NiCoGeSi in P21
functional: PET-OMat-S (machine-learned potential)
formation energy: -0.33 eV per atom

ordered PtGe0.5Si0.5 in Pmc21
functional: DFT-PBEsol
remark: doubtful: it includes the strain energy of another functional's geometry
formation energy: -0.54 eV per atom

In2H2Cl3F in Fmmm
functional: DFT-PBE
formation energy: -0.79 eV per atom

3R-NbS2 in R3m, two-dimensional crystal, 1 layer
functional: r2SCAN+D3(BJ)
formation energy: -1.19 eV per atom

TiGeSi in C2/c
functional: DFT-r2SCAN
remark: doubtful: it includes the strain energy of another functional's geometry
formation energy: -0.44 eV per atom

ordered Ge0.5Si0.5O2 in I41md
functional: DFT-PBE
remark: doubtful: it includes the strain energy of another functional's geometry
formation energy: -1.94 eV per atom

InGaAlP3 in Imm2
functional: DFT-PBEsol
remark: doubtful: it includes the strain energy of another functional's geometry
formation energy: -0.38 eV per atom

ordered Ga0.5Al0.5P in Pmn21
functional: DFT-PBE
remark: doubtful: it includes the strain energy of another functional's geometry
formation energy: -0.53 eV per atom